ωB97X-D3(BJ) predicts that the SiHCl3 + AlI3 → SiHCl2I + AlClI2 TS (ligand exchange, gas phase) (S = 0 pathway) has a Si-Cl distance (breaking bond) of 2.32 Å, a Si-Cl Mayer bond order (breaking bond) of 0.70, a Al-I distance (breaking bond) of 2.55 Å, a Al-I Mayer bond order (breaking bond) of 0.81, a Si-I distance (forming bond) of 2.76 Å and a Si-I Mayer bond order (forming bond) of 0.64.
rev-vdW-DF2//r2SCAN+rVV10 predicts that the reaction H2O(g) → O(surface) + H2(g) on initially clean Cu(111) after adsorption of 18.2 O atoms per nm² (A = 0.66 nm² per surface cell) (remark: r2SCAN+rVV10 missed its lab check; a rebuilt layer, which a real surface needn't reach; r2SCAN+rVV10's magnetism here may be an artefact) has a mean reaction energy (from zero up to this coverage) of 1.04 eV.
HSE06 (relaxed in HSE06) gives vacant O site in amorphous In–Ga–Zn oxide (In:Ga:Zn = 5:1:6) (realization no. 2 of the 162-atom cell, electron chemical potential at the CBM, atomic reference ½O2) (remark: a learned potential made the glass; not checked against measurements; corrected for the glass's own relaxation) a lowest formation energy plus long-range migration barrier (charge +2) of 3.13 eV.
r²SCAN gives O interstitial in amorphous Ga-Zn-O (Ga:Zn = 5:1) (at a site where it rests at charge 0 as a peroxide ion, with O bonded to Zn at 2.05 Å, Ga at 2.11 Å, Ga at 2.34 Å, and O bonded to Ga at 1.83 Å) (remark: a learned potential made the glass; not checked against measurements, and a related check on crystals missed; the RPA puts such levels lower in energy; one site in one model) a transition level below conduction band (0/-2) of 1.39 eV.
r2SCAN+rVV10 gives adsorption structure of ClF3 on bare, non-hydroxylated β-Ga2O3(010) (0.73 intact molecules per nm²) (remark: the surface is metastable, as it has a lower form; at best metastable, as a reacted form is lower in r2SCAN+rVV10) a deformation energy of the surface of 0.41 eV, a deformation energy of the adsorbate of 0.22 eV, an interaction energy of the deformed adsorbate and surface of -1.97 eV, a nonlocal dispersion term of the adsorption energy of -0.31 eV, a zero-point energy change on adsorption of 0.03 eV and a highest harmonic wavenumber of the adsorbate of 641 cm-1.
PBEsol + dilute-defect thermodynamics gives a Ti antisite on the Al site (TiAl) in tetragonal Al3Ti in I4/mmm (Strukturbericht D022, Wyckoff position of multiplicity 4, point symmetry -4m2) (remark: not checked against measurements) an effective (Arrhenius) formation energy at 300 °C (stoichiometric crystal) of 1.73 eV, an effective (Arrhenius) formation energy at 300 °C (0.2 at.% excess Al) of 3.00 eV and an effective (Arrhenius) formation energy at 300 °C (0.2 at.% excess Ti) of 0.45 eV.
PBEsol on HSE06 geometries gives Sb on Al's site in alpha-Al2O3 in R-3c (charge +1, spin 1/2, about C3 symmetry, nucleus: O with 4 Al at 1.84 to 2.00 Å, 4.2 Å from the atom with the most spin, mean of 3 alike) (remark: this charge is never the stable one) an isotropic ¹⁷O hyperfine coupling a of -6.78 MHz, an axial ¹⁷O hyperfine coupling b (A∥ = a + 2b) of -1.42 MHz and a net spin on the atom (in its Voronoi cell) of 0.009 electrons.
r2SCAN-D4//ωB97X-D3(BJ) gives gaseous GaCl2(OCH2CF3) (name: dichloro(2,2,2-trifluoroethoxo)gallium) (remark: not checked against measurements) a vertical ionization energy of 10.60 eV, an adiabatic ionization energy of 10.08 eV, an adiabatic electron affinity of 1.96 eV and an anion vertical detachment energy of 3.62 eV.
rev-vdW-DF2//r2SCAN+rVV10 gives the reaction O-[C4H12NSi]* + MoCl5 → O-MoCl4* + [C4H12NSi]Cl at a full inhibitor layer of bis(dimethylamino)dimethylsilane (bound by SiMe2(NMe2)2 + H* → SiC4H12N* + C2H7N; 3.1 per nm²), less one molecule per cell, on OH-terminated amorphous Ta2O5 (4.7 OH nm⁻²) (slab cell with a surface area of 1.27 nm²) (remark: not checked against measurements; one patch of a glass that a learned potential made; other bonds change too; the slab has a lower form) a reaction energy (from the separated reactants to the adsorbed products) of -0.11 eV and a reaction energy (from the separated reactants to the separated products) of -0.62 eV.
a collision-limit estimate on r2SCAN-D4//PBE0-D3(BJ) gives the gas-phase reaction GaH2(OiPr) → GaH(OiPr) + H (remark: not checked against measurements) a log10 of an upper bound on the high-pressure rate constant in s⁻¹ (200 °C) of -18.7, a log10 of an upper bound on the high-pressure rate constant in s⁻¹ (300 °C) of -12.5 and a log10 of an upper bound on the high-pressure rate constant in s⁻¹ (400 °C) of -8.2.
scalar-relativistic MP2 gives an isolated pair of neutral O and Mg atoms (lowest electronic state found, spin-unrestricted) (remark: unlike r2SCAN's) a net number of unpaired spins (0.125 Å apart) of 2.
LAK on r2SCAN geometries predicts that a Zn atom (neighbours O at 1.92, 1.95 and 1.99 Å; H at 1.61 Å; nearest metal Zn at 2.50 Å; 1.61 Å from the defect) at an O vacancy holding one H (charge +1; as H on metal; the missing O was bonded to 1 In and 3 Zn; nearest metals Zn at 1.7 Å, In at 2.1 Å, Zn at 2.2 Å, Zn at 2.5 Å and Zn at 3.1 Å) in amorphous In-Zn oxide (In:Zn = 1:3) (remark: such values missed their lab check; a learned potential made the glass) has a quadrupole coupling C_Q of ⁶⁷Zn of 14.5 MHz and a field-gradient asymmetry η of 0.70.
r²SCAN predicts that interfacial Bi in the Cu(111)/Ta-TaN(0001) coincidence interface (Ta-terminated TaN, WC structure type) (substituting for Cu 1.1 Å from the interface plane, one solute atom per 0.66 nm², matched at 4:3 surface cells, rotated by 30°, TaN strained by -0.6% and -0.6%) (remark: not checked against measurements; an idealized interface, with no sites tried inside the TaN) has a segregation energy from a substitutional site in bulk Cu (negative if bound) of 0.02 eV.
rev-vdW-DF2 predicts that COH adsorbed on Ni/Si-terminated NiSi(010) (axes b < a < c) has a net Bader charge on the adsorbate of -1.32 e, a work function change on adsorption (one adsorbate per 1.16 nm²) of -0.20 eV and a highest harmonic wavenumber of the adsorbate of 3550 cm-1.
ωB97M-V//ωB97X-D3(BJ) gives the gas-phase dissociative ionization e⁻ + SnCl3(NCO) → SnCl3 + NCO⁺ + 2 e⁻ (remark: not checked against measurements) a thermochemical threshold energy at 0 K of 15.14 eV.
HSE predicts that Al on Ga's site next to a vacancy of O in InGaZnO4 in P2/m (with its cations ordered, on the O site with 1 Ga + 3 In neighbours at a mean 2.15 Å, net spin 1 μB at charge +1 and 0 μB at charge 0, in a metastable form at charge 0) (remark: one charge is never the lowest (negative U); the pair isn't bound at some charges; such barriers missed their lab check, and real ones can be far lower) has a classical capture barrier from the configuration-coordinate curves (electron capture at charge +1) of 0.12 eV and a classical capture barrier from the configuration-coordinate curves (hole capture at charge 0) of 0.91 eV.